DFT results

Si0.5Ge0.5(100) surface with OH on the Si atom and H on the Ge atom of every dimer, on alternating sides of the dimer row, etch step (*GeH)(*Si)2Si(OH) + HF(g) + H2O(g) → (*Si)2SiF(OH) + *GeH2 + H2O(g) (HF breaking the Si-Ge dimer bond, with H2O as the proton's relay), silicon atom with starting bonds of 1.66 Å to oxygen, 2.35 and 2.36 Å to silicon and 2.47 Å to germanium, losing the 2.47 Å bond, 1.22 nm² simulation cell
functional: r²SCAN+rVV10
remark: one random arrangement of the alloy
ZPE correction to the activation energy from the adsorbed state: 0.01 eV
zero-point vibrational energy (ZPVE) contribution to the transition state energy relative to isolated reactants: 0.18 eV
zero-point energy correction to the co-adsorption energy of the two reactant molecules: 0.18 eV
zero-point vibrational energy (ZPVE) correction to the reaction energy, with reactants and products at infinite separation: 0.03 eV

(0001) surface of α-Al2O3, hydroxylated with 15.3 bridging OH per nm², reaction O-H* + (O)2TaCl3* → (O)3TaCl2* + HCl (later ligand exchange; following O-H* + TaCl5 → O-TaCl4* + HCl and then O-H* + O-TaCl4* → (O)2TaCl3* + HCl; the grafted Ta is bonded to two O and one OH of the surface), slab area 1.37 nm² per cell
functional: r²SCAN+rVV10
zero-point energy correction to the activation energy: -0.13 eV
zero-point correction to ΔE_rxn to the separated products: -0.15 eV

Si(111), with one H on each top Si atom, etch step (*Si)GeBr3 + H(g) → *Si• + GeHBr3(g) (H• breaking the last Ge-Si back bond, from the Ge side), 1.15 nm² cell
functional: r²SCAN+rVV10
zero-point correction to the activation barrier from the adsorbed state: 0.02 eV
ZPE correction to E_TS (referenced to separated reactants): 0.05 eV

hydroxylated bixbyite Y2O3(111), with 3.1 bridging OH per nm², reaction O-H* + WF6 → O-WF5* + HF (first ligand exchange), 1.94 nm² cell
functional: r²SCAN+rVV10
remark: a more strongly bound state lies off this path; other bonds change too
zero-point energy correction to the activation energy from the adsorbed state: -0.07 eV